Task: estimate the r2SCAN+rVV10 result for Bi$_2$SrSe$_4$ (R$\bar{3}$m).
Answer: average Bader volume of Sr 19.0 Å³, average Bader volume of Bi 24.6 Å³ and average Bader volume of Se 34.6 Å³

Task: estimate the DFT (r2SCAN) result for AlNiY$_4$ (P2$_1$/m).
Answer: 4d-projected local density of states at the Fermi level per eV per yttrium atom 0.83, 3d-projected local density of states at the Fermi level per eV per nickel atom 0.33 and 3p-projected local density of states at the Fermi level per eV per aluminum atom 0.54